Task: estimate the r²SCAN+rVV10 result for the (112̄0) PbSnSSe surface in #160 (8.4 Å thick layer) (remark: doubtful: the cells may differ in a second way, such as a distortion that only some of them made, so their differences needn't come from the stated change).
Answer: ionization energy 4.4 eV

Q: What does PBEsol give for the (11-20) surface of Mg4CdTe5 in R3m (6.8 Å film)?
A: The ionization energy is 5.6 eV.